First-principles data

## La2SiO4(CN2) [P2_1/c, monoclinic]
r2SCAN + SOC results
r2SCAN band gap with spin-orbit coupling: 4.28 eV

## LaMg2GeSi [I4mm, tetragonal]
r2SCAN meta-GGA results
per-atom electron population of the occupied Ge(4p) states: 3.6
centre of gravity of the occupied Ge 4p states with respect to the Fermi energy: -2.65 eV
per-atom electron population of the occupied Si(3p) states: 3.5
centre of gravity of the occupied Si 3p states with respect to the Fermi energy: -2.64 eV

## RhPt12Ga3 [P4/mmm]
r2SCAN meta-GGA results
formation enthalpy: -0.33 eV/atom

## stannite-type CuZn2GaSe4
r2SCAN meta-GGA results
Zn quadrupolar coupling magnitude: 0.417 MHz
highest zero-field quadrupole resonance frequency of the Zn nuclei: 0.125 MHz
electric field gradient (EFG) Vzz at gallium nuclei: -0.20 ×10²¹ V/m²
asymmetry parameter η of the Ga EFG tensor: 0.00
Ga quadrupolar coupling magnitude: 0.833 MHz
highest zero-field quadrupole resonance frequency of the Ga nuclei: 0.417 MHz

## Ac3MnAlS7 [P6_3, hexagonal]
r2SCAN meta-GGA results
net spin moment: 0.00 μB per atom

## Ca3Al2Sn2 [Immm, orthorhombic]
r2SCAN meta-GGA results
volume-normalized absorption cross section of a small nanosphere in water (400–700 nm): 12 μm²/μm³
volume-normalized absorption cross section of a small nanosphere in water (700–1350 nm): 4.3 μm²/μm³

## FrScS2 [R-3m]
r2SCAN+rVV10 shifted to the HSE06 gap results
static index of refraction (electronic only): 2.36
optical permittivity ε_opt: 5.58
real part of the complex refractive index at 589 nm: 2.52
long-wavelength refractive-index anisotropy: 0.078
birefringence at a wavelength of 589 nm: 0.102
optical absorption edge at 1 μm⁻¹ (direct transitions only): 3.13 eV

## ordered Sr0.5Ca0.5Ag [P4/mmm, tetragonal]
r2SCAN meta-GGA results
imaginary part of the interband dielectric function at 3 eV: 5.2
imaginary part of the interband dielectric function at 5 eV: 3.2

## ZnCr5Se8 [F-43m, cubic]
r2SCAN meta-GGA results
formation enthalpy: -0.82 eV/atom

## barentsite (Na7Al(CO3)2(HCO3)2F4)
r2SCAN meta-GGA results
H quadrupolar coupling magnitude: 0.129 MHz
highest zero-field quadrupole resonance frequency of the H nuclei: 0.104 MHz

## BaMg2Ge2 [P4/nmm, tetragonal]
r2SCAN meta-GGA results
imaginary part of the interband dielectric function at 0.5 eV: 21
imaginary part of the interband dielectric function at 0.75 eV: 10
imaginary part of the interband dielectric function at 1 eV: 6.2
imaginary part of the interband dielectric function at 1.25 eV: 4.6
imaginary part of the interband dielectric function at 1.5 eV: 5.0
imaginary part of the interband dielectric function at 2 eV: 9.7

## Ba2PbNpO6 [C2/m]
HSE06 hybrid DFT results
theoretical Eg: 2.98 eV

## Ba4Ag2N [P2_1/m, monoclinic]
r2SCAN meta-GGA results
avg. Bader vol. (Ba): 38.0 Å³
avg. Bader vol. (Ag): 53.3 Å³
avg. Bader vol. (N): 22.7 Å³

## Ruddlesden–Popper Li2SrNb2O7 [I4/mmm, tetragonal]
r2SCAN meta-GGA results
Sr quadrupolar coupling magnitude: 2.55 MHz
highest zero-field quadrupole resonance frequency of the Sr nuclei: 0.425 MHz
electric field gradient (EFG) Vzz at niobium nuclei: -5.07 ×10²¹ V/m²
asymmetry parameter η of the Nb EFG tensor: 0.00
Nb quadrupolar coupling magnitude: 39.2 MHz
highest zero-field quadrupole resonance frequency of the Nb nuclei: 6.54 MHz

## MgMnSb [P4/nmm, tetragonal]
r2SCAN meta-GGA results
volume: 20.9 Å³/atom

## TiMoZn6 [P4/mmm]
r2SCAN meta-GGA results
unscreened Drude ħω_p: 3.92 eV
minimum Drude plasma frequency over polarization directions: 3.28 eV
ħω of the lowest plasmon: 15.00 eV
total solar absorptance of an opaque surface: 51 %
light transmittance τv of a 10 nm layer: 30 %
hyperbolic spectral bandwidth Δ(ħω): 0.00 eV

## Rb2ZrCl4F2 [C2/m, monoclinic]
r2SCAN + SOC results
valence-band spin splitting Δv: 0.00 meV
k-linear spin-splitting coefficient of the valence band: 0.00 eV Å
conduction-band spin splitting Δc: 0.00 meV
conduction-band spin-splitting constant α: 0.00 eV Å

## CaIrZnSn [Cmc2_1, orthorhombic]
r2SCAN meta-GGA results
bulk modulus: 69 GPa

## Tl2U2SnSe6 [C2/m, monoclinic]
HSE06 hybrid DFT results
theoretical minimum direct band gap: 1.77 eV

## La4SnAsTe2 [P2/m]
r2SCAN+rVV10 results
per-atom electron population of the occupied La(5d) states: 2.0
per-atom electron population of the occupied La(4f) states: 0.2
centre of gravity of the occupied La 4f states with respect to the Fermi energy: -1.97 eV
per-atom electron population of the occupied Sn(5s) states: 1.3
centre of gravity of the occupied Sn 5s states with respect to the Fermi energy: -6.86 eV
per-atom electron population of the occupied Sn(5p) states: 3.0

## Na3WF7 [Cm, monoclinic]
r2SCAN+U results
depth of the opposite-spin VBM below the overall VBM: 2.96 eV
E_CBM(opposite spin) − E_CBM: 0.24 eV

## YWN3 [Ama2, orthorhombic]
r2SCAN meta-GGA results
bulk modulus: 133 GPa

## CuNi9O10 [P-1, triclinic]
r2SCAN+U results
per-atom electron population of the occupied Cu(3d) states: 9.3
occupied Cu 3d band center relative to the valence band maximum: -2.53 eV
per-atom electron population of the occupied Ni(3d) states: 8.2
occupied Ni 3d band center relative to the valence band maximum: -3.64 eV
per-atom electron population of the occupied O(2p) states: 5.2
occupied O 2p band center relative to the valence band maximum: -4.23 eV

## Li2Ni(CO3)2·4H2O [P2_1/c, monoclinic]
r2SCAN+U+rVV10 results
theoretical Eg: 4.41 eV

## Rb2SmHoSe4 [P2/m, monoclinic]
r2SCAN+rVV10 results
electron effective mass m*: 0.54 m₀

## Ba8MgZn2 [C2/m, monoclinic]
r2SCAN meta-GGA results
zinc site moment: -0.03 μB

## K3Pd2O4 [Cmcm, orthorhombic]
r2SCAN meta-GGA results
DOS at the Fermi level: 0.32 per eV per atom

## Y6Ni2Ru [Immm, orthorhombic]
r2SCAN meta-GGA results
imaginary part of the interband dielectric function at 0.5 eV: 68
imaginary part of the interband dielectric function at 0.75 eV: 39
imaginary part of the interband dielectric function at 1 eV: 26
imaginary part of the interband dielectric function at 1.25 eV: 23
imaginary part of the interband dielectric function at 1.5 eV: 26
imaginary part of the interband dielectric function at 2 eV: 21

## ordered W0.5Mo0.5Si2 [C2/m, monoclinic]
r2SCAN meta-GGA results
W 5d projected DOS at the Fermi level (states/eV per W atom): 0.13
Mo 4d projected DOS at the Fermi level (states/eV per Mo atom): 0.14
Si 3p projected DOS at the Fermi level (states/eV per Si atom): 0.030

## ZrVTe4 [P2/m, monoclinic]
r2SCAN+rVV10 results
per-atom electron population of the occupied Zr(4d) states: 2.9
per-atom electron population of the occupied V(3d) states: 3.8
centre of gravity of the occupied V 3d states with respect to the Fermi energy: -1.60 eV
per-atom electron population of the occupied Te(5s) states: 1.8
centre of gravity of the occupied Te 5s states with respect to the Fermi energy: -10.95 eV
per-atom electron population of the occupied Te(5p) states: 4.3

## Ca2ZnSn [Fm-3m, cubic]
r2SCAN meta-GGA results
elastic stiffness C11: 71.8 GPa
elastic stiffness C12: 21.9 GPa
elastic stiffness C44: 35.2 GPa

## PdCd2In [P6_3/mmc, hexagonal]
r2SCAN meta-GGA results
formation enthalpy: -0.31 eV/atom